Simulation summary

DFT-HSE06 run on ZrO2 in P42/nmc, interstitial Ni (remark: a lower state may be missing; this method missed its lab check on levels) finished: zero-phonon energy for hole capture at a centre of charge +1 = 3.66 eV, Franck-Condon shift dFC for capture of a hole by a center of charge +1 = 1.40 eV, mean phonon energy ħω for hole capture at q = +1 = 54 meV, lower bound on the Huang–Rhys factor S for hole capture in charge state +1 = 26.1, classical energy barrier for hole capture by multiphonon emission at charge +1 = 0.90 eV, luminescence band maximum for radiative capture of a hole by the defect with charge +1 = 2.25 eV
HSE06-D3(BJ)//r2SCAN+rVV10 run on otherwise H-covered silicon(001)-2×1, strained by +1.5% in-plane, reaction Cl* + H* → HCl(g) (recombinative desorption) at the two atoms of one dimer (Si-Cl and Si-H), A = 2.44 nm² per surface cell (remark: r2SCAN+rVV10 missed its lab check on barriers; a bare dimer is flat rather than buckled in some state; no saddle was found; on this stretched face a flat dimer may be lower) finished: energy barrier = 3.00 eV
DFT-r2SCAN run on interstitial H in amorphous Ga-Zn oxide (Ga:Zn = 5:1), charge -1, with H bonded to Zn at 1.72 Å, Ga at 1.75 Å, and 2.50 Å from the nearest O (remark: a learned potential made the glass; this method's wavenumbers just missed their lab check) finished: frequency of the highest harmonic H mode = 1514 cm^-1, Bader net charge on hydrogen = -0.47 e
DFT-r2SCAN run on interstitial Cl in a stack of amorphous SiO2 between Mo(110) electrodes with 1.8 more O per nm², 1.9 Å from the electrode's outer plane at interface 1, 8.9×10¹³ per cm² (remark: one site in one model) finished: number of electrons transferred from the defect to the electrode (Bader) = -0.55, Cl–Mo bond length, the shortest bond of the Cl atom = 2.45 Å, net atomic charge of Cl from Bader analysis = -0.60 e
HSE06 on r2SCAN+rVV10 geometries run on B-substituted Ga0.75Sc0.25N in the layered hexagonal phase, kept flat, with B at 4.17% cation-site occupancy, stress-free, Ga34Sc12B2N48 SQS supercell, one configuration (remark: not checked against measurements) finished: valence band offset relative to the wurtzite phase (anion-aligned) = 0.78 eV, conduction band minimum relative to that of the wurtzite phase, anion-aligned = -0.12 eV
ωB97M-V//r2SCAN+rVV10 run on amorphous Al2O3 with 7.2×10¹⁴ OH/cm², reaction O-H* + Ru(tmm)(CO)3 → O-Ru(CO)3(tmm·H)* (Ru(tmm)(CO)3 = tricarbonyl(trimethylenemethane)ruthenium) at a full inhibitor layer of (dimethylamino)trimethylsilane (bound by SiMe3(NMe2) + H* → SiC3H9* + C2H7N; 2.7 per nm²), less one molecule per cell,, A = 1.11 nm² per cell (remark: not checked against measurements; one patch of a glass that a learned potential made; the slab has a lower form) finished: transition-state energy relative to the separated reactants = 0.61 eV, surface reaction barrier starting from the adsorbed state = 1.46 eV, ΔE‡ shift of the TS level by the inhibitor (inhibited − uninhibited, best site on each) = -0.03 eV, reaction energy to the adsorbed products, relative to the separated reactants = -0.68 eV
DFT-r2SCAN run on NiAsSe in P213, r2SCAN structure finished: ρ₀ × λ, isotropic constant electron mean free path = 16.3 ×10⁻¹⁶ Ω m²
ωB97M-V//ωB97X-D3(BJ) run on gaseous La(SH), name: (sulfanyl)lanthanum finished: La 5d AO contribution to the excess-electron MO (optimized anion) = 79 %, La 6s AO contribution to the excess-electron MO (optimized anion) = 12 %, contribution from outside the free atoms' occupied shells to the extra electron's orbital in the optimised anion = 9 %, root-mean-square radius of the excess electron's orbital at the optimized anion geometry = 2.1 Å
DFT-HSE06 run on Ce-alloyed polar Pca2₁ HfO2 with Ce on 37.5% of cation sites, stress-free, Hf20Ce12O64 SQS supercell, one configuration (remark: not checked against measurements; the polar phase is strongly distorted) finished: cell parameter a = 5.352 Å, lattice parameter b = 5.193 Å, unit-cell parameter c = 5.214 Å
a collision-limit estimate on r2SCAN-D4//PBE0-D3(BJ) run on gas-phase reaction AsMe2Ph → AsMe2 + Ph (remark: not checked against measurements) finished: log₁₀ of the upper-bound high-pressure-limit rate coefficient in s⁻¹ at 200 °C = -12.4, log₁₀ of the upper-bound high-pressure-limit rate coefficient in s⁻¹ at 300 °C = -6.9, log₁₀ of the upper-bound high-pressure-limit rate coefficient in s⁻¹ at 400 °C = -3.0
r2SCAN+rVV10 run on polar orthorhombic (Pca21) HfO2 with Gd on 12.5% of the cation sites and compensating vacancies on 3.12% of the O sites, stress-free, Hf28Gd4O62 SQS supercell, one configuration finished: effective number of nearest neighbors of Gd = 6.8, mean bond length of gadolinium atoms = 2.317 Å, effective number of nearest neighbors of Hf = 6.5, mean bond length of hafnium atoms = 2.125 Å, effective number of nearest neighbors of O = 3.3, mean bond length of oxygen atoms = 2.138 Å
transition-state theory on CCSD(T)//PBE0-D3(BJ) run on the gas-phase reaction AsH2(OiPr) → AsH + iPrOH (remark: not checked against measurements; the products need a change of spin) finished: common logarithm of the unimolecular rate coefficient in the high-pressure limit (s⁻¹), 200 °C = -9.4, common logarithm of the unimolecular rate coefficient in the high-pressure limit (s⁻¹), 300 °C = -5.4, common logarithm of the unimolecular rate coefficient in the high-pressure limit (s⁻¹), 400 °C = -2.6
optB88-vdW//r2SCAN+rVV10 run on clean tungsten (110) surface, reaction Mo(NMe2)4 → Mo(NMe2)3* + NMe2* (Mo(NMe2)4 = tetrakis(dimethylamido)molybdenum) at a full inhibitor layer of aniline (bound by aniline → C6H6N* + ½ H2; 2.0 per nm²), A = 1.48 nm² per cell (remark: not checked against measurements; a product has no bond to the surface, and might desorb) finished: reaction energy to the adsorbed products, relative to the separated reactants = -0.05 eV
DFT-r2SCAN run on Mo/Mo via interface, bcc (110) on both sides, with 12.5 F atoms/nm² at the interface, written bottom/top, parallel close-packed rows (remark: an idealized interface; a lower structure may exist) finished: σ_Bader(F) = -9.3 e/nm²
DFT-r2SCAN run on amorphous InGaZnO4, O atom (bonded to 1 In and 2 Zn; 3.40 Å from the defect) at an O vacancy (charge 0; the missing O was bonded to 2 In and 1 Zn; nearest metals Zn at 1.7 Å, In at 1.8 Å, In at 2.2 Å, Zn at 2.7 Å and Zn at 3.1 Å) (remark: such values missed their lab check; a learned potential made the glass) finished: ¹⁷O quadrupolar coupling constant C_Q = 4.57 MHz, electric field gradient asymmetry parameter = 0.43
optB88-vdW//rev-vdW-DF2 run on Pt(cyclo[CH2CH2CHCHCH2CHCHCH])(CH3)2 adsorbed on Si-terminated PtSi(011) (axes b < a < c) (remark: the same calculation in rev-vdW-DF2 missed its lab check) finished: ΔEf (vs. Pt(s), CH4(g), H2(g)) = 7.93 eV